Calculated properties

| Formula | Symmetry | Case | Theory | Remark | Surface energy [J/m2] |
|---|---|---|---|---|---|
| copper mercury telluride (CuHgTe$_{2}$) | #122 | (114) face | r²SCAN | - | 0.29 |
| tantalum nickel selenide (TaNi$_{2}$Se$_{3}$) | #11 | (10$\bar{1}$) face | r²SCAN+rVV10 | - | 0.19 |
| thallium mercury selenide (Tl$_{2}$Hg$_{3}$Se$_{4}$) | #15 | (100) face | r²SCAN+rVV10 | - | 0.36 |
| Ga$_{7}$Al$_{24}$SbN$_{32}$ | #8 | (110) face | r²SCAN | - | 1.83 |
| realgar (As$_{4}$S$_{4}$) | - | (021) face | r²SCAN+rVV10 | - | 0.16 |
| RbK2ScV2O8 | P-3m1 | (01-11) surface | r²SCAN | - | 0.57 |
| potassium tantalum oxide (KTaO$_{3}$) | #62 | (021) face | r²SCAN | - | 0.10 |
| layered perovskite Sr$_{2}$MoO$_{4}$ | - | (101) face | r²SCAN | - | 1.22 |
| SmGeO | #166 | (10$\bar{1}$7) face | r²SCAN | - | 0.93 |
| Tb$_{2}$Ir$_{2}$In intermetallic | #15 | (010) face | r²SCAN | - | 1.23 |
| Sc$_{2}$RuRh intermetallic | #225 | (211) face | r²SCAN | - | 2.19 |
| LiPdCd$_{3}$ intermetallic | #63 | (010) face | r²SCAN | - | 0.71 |
| Sc8Ti9WB36 | R-3m | (10-14) surface | GGA-PBEsol | - | 3.62 |
| Al$_{2}$Te$_{2}$Se | #9 | (310) face | r²SCAN+rVV10 | may be polar | 0.52 |
| YPdAu intermetallic | #63 | (011) face | r²SCAN | - | 1.10 |
| cobalt ruthenium boride (CoRu$_{2}$B$_{2}$) | #127 | (201) face | r²SCAN | - | 2.22 |